Compound & Space group & Method & Calculated VBM–CBM gap [eV] \\
\hline
FeRhI6 & P-31m & HSE & 1.58 \\